MgCdPb in P4mm, #99 / r2SCAN meta-GGA / volume 24.5 Å³/atom
MgZn3Ti2O8 in C2/c, #15 / PBE0 / theoretical band gap 4.35 eV